DFT results

[PBEsol] NaMgBN₂ (I4̄m2): elastic Debye temperature = 398.1 K
[PBEsol] TaAg₂Cu₃ (P4mm), 4 GPa: lowest optical phonon at the zone centre (negative if imaginary) = 79.80 cm⁻¹
[r2SCAN+D3(BJ)] AlAsSiSe (P3m1), -1% uniaxial strain along [11-20]: lowest optical phonon at the zone centre (negative if imaginary) = 69.20 cm⁻¹
[HSE06] Ba2LaNbO6 (I4/m), +1.6% uniaxial strain along [100]: computed smallest direct gap = 4.668 eV, energy relative to the unstrained cell = 1.609 meV/atom, uniaxial stress, positive in tension = 2.009 GPa
[r2SCAN+D3(BJ)] CsRbAg₂Se₂ (P4mm) (remark: doubtful): mean electronic relative permittivity = 5.487, long-wavelength refractive index (mean over directions) = 2.342
[PBEsol] ScCo4Zn (F-43m), +1.5% uniaxial strain along [111]: computed band gap = 0.0 eV
[PBEsol] Cu₂CoSiSe₂Te₂ (C2) (remark: not the ground state): energy of formation = -0.1 eV/atom
[HSE06] Cu6BSn2 (Fm-3m) (remark: without LO-TO splitting): top optical phonon = 493 cm-1
[EV93] KLiCu₂Br₄ (I222), [010] axis strained uniaxially by -1%: computed smallest direct gap = 2.976 eV
[r2SCAN0] half-Heusler HfPtPb: computed band gap = 1.8 eV
[HSE06] Ir₂RhAl₃ (Cmmm), +2% biaxial strain parallel to (001): lowest optical phonon at the zone centre (negative if imaginary) = 110.2 cm⁻¹
[PBEsol] Ba₄PoTe₃ (Pm3̄m), +0.8% biaxial strain parallel to (001) (remark: without LO-TO splitting): top optical phonon = 101 cm-1
[r2SCAN] KFeF6 (R-3m): net moment = 0.4 μB/atom
[HSE06] Hg₄O₂TeS (Cm): computed band gap = 0.0 eV
[DD-RSH-CAM] spinel Mg₂SiO₄, [111] axis strained uniaxially by +3%: computed smallest direct gap = 8.875 eV; vs experiment: unstrained Mg2SiO4 (forsterite, Pnma): band gap 8.8 eV
[PET-OMat-S (machine-learned potential)] SrAl₂C₂ (P3̄m1): volume = 14 Å³/atom
[vdW-DF2] LaYSc₂Au₄Si₄ (C2/m): volume = 22 Å³/atom
[r2SCAN+D3(BJ)] Sr2GeO4 (P21/m) (remark: doubtful: it includes the strain energy of another functional's geometry): energy of formation = -2.7 eV/atom
[HISS+SOC] CsPbBr₃ (Cmcm), +2.4% biaxial strain parallel to (010): computed smallest direct gap = 3.057 eV
[HSE06] In₅Zn (Cmmm): density of states within about 0.2 eV of the Fermi level = 0.407 states/eV per atom
[PBEsol] ordered Sn₀.₁₂₅Si₀.₈₇₅ (Amm2), [001] axis strained uniaxially by +1.5%: volume = 22 Å³/atom
[r2SCAN+rVV10] PbHg₂SeTe₂ (P3m1): density = 9.325 g/cm³, mean distance to the nearest neighbour = 2.998 Å, lattice constant a = 4.308 Å, lattice constant c = 10.44 Å, mean distance from the Hg site to its first shell of neighbours = 2.993 Å
[DD-PBE0] CaSnO3 (Cmcm): computed band gap = 4.8 eV; vs experiment: CaSnO3 (perovskite, Pnma): optical gap 4.44 eV
[HSE06] Ti6HfNb2In3 (Cmmm), +1.2% biaxial strain in the (001) plane: volume = 19 Å³/atom
[TASK] Ba₂AgAs (R3̄m): mean electron mass = 0.41 m_e
[AM05] Ta₂V₃Cr (R3̄m): computed band gap = 0.0 eV
[HSE06] CoNi₃ (I4/mmm) (remark: doubtful: it relaxed to a cell whose proportions differ from the given one's by over 8%): lowest optical phonon at the zone centre (negative if imaginary) = 175.2 cm⁻¹
[PET-OMat-S (machine-learned potential)] SrCa₅Te₆ (C2/m): bulk modulus = 35 GPa
[r2SCAN] ordered NbAs₀.₅P₀.₅ (Imm2) (remark: doubtful): electron-phonon coupling constant λ = 0.063, electrons' mean free path at 300 K = 33.83 nm
[PBEsol] Cu2CaGeTe4 (I-42m), -2.4% biaxial strain in the (100) plane: energy relative to the unstrained cell = 2.971 meV/atom, mean in-plane stress, positive in tension = -0.675 GPa
[PBEsol] Ba3SrLi3AgAs4 (Cm) (remark: doubtful): static permittivity = 27
[PBEsol] scheelite ScVO₄, +2% biaxial strain parallel to (110): energy relative to the unstrained cell = 3.330 meV/atom, mean in-plane stress, positive in tension = 2.610 GPa